Q: What does PBEsol give for Zr2AlN MAX phase?
A: The magnetic moment is 0.00 Bohr magnetons per atom.

Q: What does DFT (r2SCAN) give for alpha-copper metavanadate?
A: The E_g (r2SCAN starting point of G0W0) is 1.31 eV.

Q: What does r2SCAN+rVV10 give for defect chalcopyrite mercury gallium selenide?
A: The calculated density is 6.10 g cm⁻³, the ΔE vs. competing phases is -28 meV atom⁻¹ and the cohesive energy E_c is 3.11 eV/atom.
In experiments on HgGa2Se4 (I-4), the density is 6.18 g/cm³ (defect chalcopyrite).

Task: estimate the r2SCAN+rVV10 result for Rb2HgSnS4 in I-42m.
Answer: theoretical band gap E_g 2.32 eV

Task: estimate the r²SCAN result for the (10-10) surface of Co3Ni in P6_3/mmc.
Answer: work function Φ 4.76 eV

Task: estimate the derived from DFT (r2SCAN) result for NaCuO in I4/mmm.
Answer: E_g (r2SCAN starting point of G0W0) 1.67 eV

Task: estimate the r²SCAN result for LaTi6O12 in C2/m.
Answer: theoretical band gap E_g 0.00 eV

Q: What does r²SCAN give for MgBe2Se3 in Cc?
A: The calculated density is 3.88 g cm⁻³, the ΔE vs. competing phases is 51 meV atom⁻¹ and the cohesive energy E_c is 3.88 eV/atom.

Q: What does r2SCAN+rVV10 give for Y3SiTe2 in Immm?
A: The calculated density is 5.48 g cm⁻³, the ΔE vs. competing phases is 20 meV atom⁻¹, the cohesive energy E_c is 5.25 eV/atom and the density of states at the Fermi level is 0.33 per eV per atom.

Q: What does HSE06+D3 give for InAlSeS2 in Cmc21?
A: The E_f is -0.91 eV/atom.

Task: estimate the r2SCAN+DMFT at 600 K result for Ti6ON2 in P-31m.
Answer: share of the density of states projected onto magnetic ions at the poorer gap edge in dynamical mean-field theory (0 if there is no gap or a wide band sets it) 0.00 %

Task: estimate the derived from r2SCAN and from the RPA on formation and cohesion (on r2SCAN's orbitals) result for ScMo2O6 in P4_2/mnm.
Answer: random-phase approximation energy of formation relative to the DFT value 0.159 eV/atom